Calculated properties

Task: estimate the PBEsol result for cubic TiCo$_2$Hg in #225 (same cell size and shape as TiCo$_2$Sn).
Answer: net magnetization 0.00 μB/atom

Task: estimate the revPBE result for tetragonal FeRe$_2$CSn in #123 (remark: not the ground state).
Answer: net magnetization 0.31 μB/atom

Task: estimate the vdW-DF-C09 result for SrCaRu2O6 in I-42m.
Answer: net magnetization 0.24 μB/atom

Q: What does AM05 give for PdCo5 in P-6m2?
A: The net magnetization is 1.41 μB/atom.

Q: What does LDA give for cubic MnPtAs in #216?
A: The net magnetization is 1.34 μB/atom.

Q: What does HSE06 give for triclinic SrV$_2$P$_4$O$_{14}$ in #2 (+1.5% uniaxial deformation along [010])?
A: The net magnetization is 0.19 μB/atom.

Task: estimate the rev-vdW-DF2 result for hexagonal vanadium(IV) sulfide in #186 (same cell size and shape as SnS$_2$).
Answer: net magnetization 0.34 μB/atom

Task: estimate the r2SCAN result for cubic cobalt(II) chromite in #216 ((111) biaxial strain, ε = -0.75%).
Answer: net magnetization 0.86 μB/atom
In the lab, unstrained CoCr2O4 (spinel, Fd-3m) shows a saturation moment per atom of 0.0257 μB.

Task: estimate the PBEsol result for orthorhombic Fe$_2$PtPdNi$_4$ in #47 (+2% biaxial strain parallel to (001), zero out-of-plane strain).
Answer: net magnetization 1.18 μB/atom

Task: estimate the PBE+U result for V2TeO6 in P42/mnm.
Answer: net magnetization 0.00 μB/atom

Q: What does PBE+U give for Ba2LaMn3O7 in Pmmm?
A: The net magnetization is 1.07 μB/atom.

Q: What does r2SCAN give for TiYAl2O6 in P4/mmm (at 20 GPa)?
A: The net magnetization is 0.10 μB/atom.